First-principles data

When C at the coincidence interface of Mo(110) with Ti-terminated TiN(111) (one solute atom per 0.98 nm², matched at 14:13 surface cells, rotated by 0.8°, TiN strained by 0.2% and -2.7%) is calculated with RPBE (remark: the same calculation in r2SCAN missed its lab check; an idealized interface, with no sites tried inside the TiN), the change in ideal work of separation per segregant atom, Rice-Wang thermodynamic model, segregant on the Mo fracture surface (negative if embrittling) is 0.63 eV.

We ran B2GP-PLYP-D3(BJ)//ωB97X-D3(BJ) on the electron-induced dipolar dissociation of gaseous Al(SiH3)3 into Al(SiH3)2⁺ and SiH3⁻ (remark: not checked against measurements) and found that its E_th (thermochemical, 0 K) is 7.84 eV.

When an isolated Mo adatom on Co(0001) with 25% Ta in the top layer is calculated with RPBE (remark: not checked against measurements; the added element's arrangement is assumed), the adatom migration barrier for hopping in the most favourable direction is 1.180 eV and the exchange diffusion barrier with a surface atom is 1.561 eV.

When an O atom (bonded to 2 In, 1 Ga and 1 Zn; 2.28 Å from the defect) at an O vacancy (charge 0; the missing O was bonded to 2 In and 2 Ga; nearest metals Ga at 1.5 Å, Ga at 1.9 Å, In at 2.4 Å, In at 2.5 Å and Zn at 3.5 Å) in a-InGaZnO (In:Ga:Zn = 4:2:3) is calculated with r2SCAN (remark: such values missed their lab check; a learned potential made the glass; it may ionize in a larger cell), the ¹⁷O NMR quadrupolar coupling parameter C_Q is 2.19 MHz and the EFG asymmetry parameter η is 0.36.